Computed values

We ran DFT (r2SCAN) on VMoSi3C5 (P3m1) and found that its formation energy is -0.07 eV per atom.
We ran DFT (LDA) on Pb2CdZnSe4 (P3m1) (remark: doubtful: it includes the strain energy of another functional's geometry) and found that its formation energy is -0.37 eV per atom.